Computed values

CF2 adsorbed on TiN(111), with a full layer of O in the places of the next N, and H on one O in three, coverage 1.08 per nm², intact | r²SCAN+rVV10 (remark: an idealized termination; at best metastable, as a reacted form is lower in r2SCAN+rVV10) | surface preparation energy (distortion to the adsorption geometry) 0.93 eV | deformation energy of the adsorbate 0.16 eV | interaction energy of the deformed adsorbate and surface -1.92 eV | nonlocal vdW term of the adsorption energy -0.23 eV | change in zero-point vibrational energy on adsorption 0.11 eV | highest harmonic vibrational frequency of the adsorbate 1087 cm⁻¹
gaseous Ru(cod)(CO)2, name: dicarbonyl(1,5-cyclooctadiene)ruthenium | ωB97M-V//ωB97X-D3(BJ) | proportion of Ru 4d character in the vertically ionised molecular orbital 77 % | proportion of C 2p character in the vertically ionised molecular orbital 11 % | proportion of O 2p character in the vertically ionised molecular orbital 7 % | RMS radius of the vertically ionized orbital 1.4 Å
the aqueous cleavage of the Si-C bond of Si(OSiH3)2(OH)-CH3 (a cluster model of a low-k organosilicate) by acid hydrolysis with H3O⁺, 3 further explicit waters, etchant at 1 mol/L, dissociative path | PBE0-D3(BJ)/SMD//B3LYP-D4 (remark: this method missed its lab check; the change with temperature is unreliable; probably too high, as the hydronium must stay beside the bond) | log10 of the Eyring rate constant per bond (s⁻¹) at 80 °C and 1 M etchant -16.2 | log10 of the Eyring rate constant per bond (s⁻¹) at 160 °C and 1 M etchant -12.7
single Fe atom on freestanding monolayer 1H-WSe2 with one W and three adjacent Se atoms removed from the upper face, in its adsorbed configuration, reached from the upper face | r²SCAN+rVV10 (remark: this method missed its lab check) | z coordinate relative to the sheet's mid-plane 0.20 Å
oxidative addition (OA) reaction between gaseous Ru(dmbd)(CO)2 and HCl that produces gaseous RuH(dmbd)Cl(CO)2, dmbd: 2,3-dimethylbutadiene | PW6B95-D3(BJ)//ωB97X-D3(BJ) (remark: the same calculation in ωB97M-V missed its lab check on transition metals' reaction enthalpies; a species has a lower, rearranged form; the path may end in a higher isomer of the product) | ΔH_rxn at 298 K -96.8 kJ mol⁻¹
amorphous In-Ga mixed oxide with a molar In-to-Ga ratio of 3:1, O atom (neighbours Ga at 1.86 Å (which has 4 O), Ga at 1.90 Å (4 O), In at 2.14 Å (6 O)), quenched, defect-free, sample ID 1 | HSE06 ΔSCF on r²SCAN geometries (remark: not checked against measurements; a learned potential made the glass) | O 1s XPS binding energy shift vs. the mean over O atoms in the defect-free film 0.38 eV
HfO2(-111) (monoclinic, clean surface), ordered monolayer of the sulfonic acid C10H5F17O3S (R-SO3H → RSO3* + H*, R = 1H,1H,2H,2H-perfluorodecyl, H* on a surface anion), 2.29 × 10¹⁴ molecules/cm², 1 per cell | rev-vdW-DF2 | N_gauche in the tails 0 per cell | average number of molecule–surface bonds 2 per molecule | mean bond length between adsorbate O and surface Hf 2.23 Å
the gas-phase ligand exchange BCl3 + Zn(C2H5)2 → BCl2CH2CH3 + Zn(C2H5)Cl | PBE0-D3(BJ)//ωB97X-D3(BJ) (remark: not checked against measurements) | Δ‡H at 298 K (singlet PES, referenced to separated reactants) 10.1 kJ mol⁻¹